First-principles data

Ni2PdO4 (space group Cmmm)
functional: r²SCAN+U shifted to the HSE06 gap
refractive index at long wavelengths: 2.41
electronic permittivity: 5.81
refractive index at 589 nm: 2.54
birefringence at long wavelengths: 0.224
birefringence at 589 nm: 0.259
Abbe number: 14

BaZnSe2 (space group Pnma)
functional: r²SCAN+rVV10 shifted to the HSE06 gap
refractive index at long wavelengths: 2.33
electronic permittivity: 5.44
refractive index at 589 nm: 2.47
birefringence at long wavelengths: 0.039
birefringence at 589 nm: 0.052
Abbe number: 13

TiSnGeO6 (space group P-31c)
functional: r²SCAN shifted to the HSE06 gap
refractive index at long wavelengths: 2.11
electronic permittivity: 4.44
refractive index at 589 nm: 2.16
birefringence at long wavelengths: 0.099
birefringence at 589 nm: 0.106
Abbe number: 27

BaPdO3 (space group C2/m)
functional: r²SCAN shifted to the HSE06 gap
refractive index at long wavelengths: 2.55
electronic permittivity: 6.50
refractive index at 589 nm: 2.81
birefringence at long wavelengths: 0.237
birefringence at 589 nm: 0.294
onset of direct absorption at 1 per μm: 2.53 eV

Tm5(BO3)2F9 (space group C2/c)
functional: r²SCAN shifted to the HSE06 gap
refractive index at long wavelengths: 1.67
electronic permittivity: 2.78
refractive index at 589 nm: 1.68
birefringence at long wavelengths: 0.028
birefringence at 589 nm: 0.029
Abbe number: 86

CaY2Te4 (space group P2/m)
functional: r²SCAN+rVV10 shifted to the HSE06 gap
refractive index at long wavelengths: 2.72
electronic permittivity: 7.38
refractive index at 589 nm: 3.16
birefringence at long wavelengths: 0.151
birefringence at 589 nm: 0.349
onset of direct absorption at 1 per μm: 2.46 eV

Mg3(BO3)F3 (space group P63/m)
functional: r²SCAN shifted to the HSE06 gap
refractive index at long wavelengths: 1.49
electronic permittivity: 2.22
refractive index at 589 nm: 1.50
birefringence at long wavelengths: 0.023
birefringence at 589 nm: 0.024
Abbe number: 93
experiment: Mg3(BO3)F3 (phase not stated): refractive index = 1.4858 (at 589 nm, least principal value)

BaW2O4(PO4)2 (space group P21/c)
functional: r²SCAN shifted to the HSE06 gap
refractive index at long wavelengths: 1.85
electronic permittivity: 3.43
refractive index at 589 nm: 1.89
birefringence at long wavelengths: 0.142
birefringence at 589 nm: 0.153
Abbe number: 38